Computed values

formula, symmetry, method, "μe (AMSET, 600 K) [cm² V⁻¹ s⁻¹]", maximum n-type power factor at 600 K (AMSET) [μW/(cm K²)], thermoelectric power from AMSET for 10¹⁹ electrons/cm³ at 600 K [μV/K], maximum n-type thermoelectric figure of merit at 600 K for an assumed κL, second-best-axis μn at 600 K computed with AMSET [cm² V⁻¹ s⁻¹], inverse electron lifetime due to polar phonons in the impurity-free crystal at 600 K [per ps]
strontianite (SrCO3), Pnma, "AMSET without the carriers' screening of phonons (r2SCAN's bands fitted to HSE06's, with spin-orbit coupling)", 2, 1.1, -361, 0.06, 2, 762.4